Calculated properties

compound & space group & case & functional & result \\
\hline
tetragonal Ti₃Ge & I-4 & - & r2SCAN meta-GGA & mass density 5.36 g/cm³; energy relative to competing phases 15 meV atom⁻¹; cohesion energy 4.96 eV per atom; density of states at the Fermi energy 0.82 per eV per atom \\
tetragonal ZrCu₂Ge₂ & I4/mmm & - & r2SCAN meta-GGA & net magnetic moment μ 0.00 μ_B/atom \\
orthorhombic K₂Zr₂SnO₇ & Pnma & - & r2SCAN meta-GGA & K_0 92 GPa \\
monoclinic BaCaZn₂Ga₂O₇ & Pc & - & r2SCAN meta-GGA & volume per atom 13.7 Å3/atom \\
Ag8Ru8O27 & P-4m2 & neutral O vacancy & r2SCAN meta-GGA & net moment change per monovacancy (ΔM_vac) 0.00 μB \\
hexagonal LaAl₃C₃ & P6₃mc & - & r2SCAN meta-GGA & volume per atom 13.5 Å3/atom \\
orthorhombic V₈Si₃Te₇ & Amm2 & - & GGA-PBEsol & ΔE_f -0.42 eV per atom \\
rhombohedral Na₂Sr₃LaCuZn₄Si₅ & R3m & - & r²SCAN+rVV10 & mean specific surface energy of the Wulff polyhedron 0.52 J m-2; proportion of the equilibrium particle surface occupied by the dominant facet type 68 %; flatness of the Wulff construction 4.12; particle elongation (Gibbs–Wulff construction) 1; sphericity Ψ of the equilibrium particle shape 0.66; 5 nm particle formation energy -0.297 eV per atom \\
monoclinic Fe₂NiAl₃ & P2/m & - & r2SCAN meta-GGA & net magnetic moment μ 0.00 μ_B/atom \\
orthorhombic Ti₃Mo₃Re & Pnma & - & r2SCAN meta-GGA & mean energy for a set of vacant lattice sites 1.89 eV \\
orthorhombic RbCu₂VSe₂S₂ & Ama2 & - & r2SCAN meta-GGA & mass density 4.18 g/cm³; energy relative to competing phases -1 meV atom⁻¹; cohesion energy 3.94 eV per atom \\
AgMo7Te3Se11 & R3 & - & r²SCAN+rVV10 & mass density 6.54 g/cm³; energy relative to competing phases 100 meV atom⁻¹; cohesion energy 4.27 eV per atom; density of states at the Fermi energy 0.32 per eV per atom \\
CaFe2O4-type NaCrTiO₄ & - & - & r2SCAN meta-GGA & energy relative to competing phases -7 meV atom⁻¹ \\
PdPtSi2 & P21/m & (11-1) surface & RPBE & DFT (RPBE) adsorption energy for H* -0.18 eV; DFT-RPBE CO adsorption energy -0.76 eV; ΔE_H* − ΔE_CO* from RPBE 0.59 eV \\
KLa6Hf10Se6S20 & C2/m & - & r2SCAN meta-GGA & volume per atom 25.1 Å3/atom \\
(110)-oriented tetragonal CaGdPt₂ surface & P4/mmm & - & r2SCAN meta-GGA & WF 3.09 eV \\
cubic Ca₆Cu₁₆Al₇ & Fm-3m & - & r2SCAN meta-GGA & shear elastic modulus 46 GPa; Young modulus 116 GPa \\
orthorhombic AsON & I2₁2₁2₁ & - & r²SCAN+rVV10 & mass density 4.02 g/cm³; energy relative to competing phases 488 meV atom⁻¹; cohesion energy 3.82 eV per atom \\
tetragonal VW₈In & I4/mmm & - & r2SCAN meta-GGA & mean specific surface energy of the Wulff polyhedron 1.20 J m-2; proportion of the equilibrium particle surface occupied by the dominant facet type 74 %; flatness of the Wulff construction 5.47; particle elongation (Gibbs–Wulff construction) 1; sphericity Ψ of the equilibrium particle shape 0.59; 5 nm particle formation energy 0.265 eV per atom \\
hexagonal Tl₂TiF₆ & P6₃mc & - & r2SCAN meta-GGA & volume per atom 16.8 Å3/atom \\
tetragonal Nb₆AlBi & P4/mmm & - & r2SCAN meta-GGA & largest atom-resolved magnetic moment 0.64 μB; magnetisation μ_0M 0.00 T; Fermi-level spin polarization magnitude 0.00 %; energy of the lowest non-ferromagnetic order relative to the ferromagnetic state -34 meV per magnetic atom \\
Pb2Sc5Zr2N6 & P63/mmc & - & r²SCAN+rVV10 & mass density 7.03 g/cm³; energy relative to competing phases 55 meV atom⁻¹; cohesion energy 6.33 eV per atom \\
monoclinic Na₂ScInS₄ & P2/m & - & HSE06 hybrid DFT & calculated minimum vertical gap between the valence and conduction bands 2.68 eV; bandgap calculated with spin–orbit coupling (SOC) 2.32 eV \\
orthorhombic AgPdO₂ & Pmmm & - & r2SCAN meta-GGA & volume per atom 13.6 Å3/atom \\